| compound | system | theory | remark | O 1s BE shift (initial state only) vs. mean O BE of the defect-free film [eV] | initial-state contribution to the O 1s binding energy shift, referenced to the same atom with no defect present [eV] |
|---|---|---|---|---|---|
| low-density a-InGaZnO₄ model with ρ = 5.53 g·cm⁻³ | O atom (bonded to 1 In, 1 Ga and 1 Zn; 2.57 Å from the defect) at an O vacancy holding two H (charge 0; as two H on metals; the missing O was bonded to 3 In and 1 Ga; nearest metals Ga at 1.9 Å, In at 2.3 Å, In at 2.4 Å, In at 2.8 Å and In at 3.6 Å) | r²SCAN | not checked against measurements; a learned potential made the glass; includes a lasting rearrangement of the glass; with the core hole its sign may differ | -0.37 | 0.06 |